DFT results

rev-vdW-DF2 run on NbMoSe2Te2 in P-6m2, #187, +2% (0001) biaxial strain, out-of-plane dimension fixed finished: D(E) averaged from about 0.2 eV below to about 0.2 eV above E_F = 0.581 states/eV per atom, half-trace of the in-plane stress tensor (compression negative) = 3.180 GPa
PBE+U run on CoNb2O6 in P42/mnm finished: m_e* = 1.80 m₀
optB88-vdW run on ferrous sulfide, 2D sheet, -0.75% in-plane uniaxial strain perpendicular to the shortest lattice vector finished: D(E) averaged from about 0.2 eV below to about 0.2 eV above E_F = 0.543 states/eV per atom, E_strain = 0.090 meV atom⁻¹, in-plane uniaxial stress (+ tensile, − compressive) = -0.303 N/m
HSE06@PBE run on Cd2ZnCl6, sheet, on the lattice of Mg2ZnCl6 finished: conduction band minimum below the vacuum level = 3.31 eV
TPSS run on WMoRuCo in Pmmm, #47 finished: D(E) averaged from about 0.2 eV below to about 0.2 eV above E_F = 0.806 states/eV per atom, mean carrier speed at the Fermi energy = 5.309 10⁵ m/s
DFT-PBEsol run on NaBiTiSnO6 in R3, #146, -1% [11-20] uniaxial strain finished: lattice constant c = 13.91 Å, D_calc = 6.733 g/cm^3, ⟨d_NN⟩ = 2.049 Å, shortest bond length from Sn to its first coordination sphere = 2.024 Å, largest Sn–ligand distance in the first coordination shell = 2.120 Å, mean strain normal to the load axis = 0.347 %
DFT-PBEsol run on CdC12, sheet (remark: doubtful) finished: thickness between the outermost atoms = 7.307 Å
GFN1-xTB (tight binding) run on ZrTi3O8 in Cmmm, #65, -2.4% (010) biaxial strain, out-of-plane dimension fixed finished: directionally averaged hole effective mass (harmonic mean) = 0.898 m₀, E_strain = 15.98 meV atom⁻¹, half-trace of the in-plane stress tensor (compression negative) = -11.73 GPa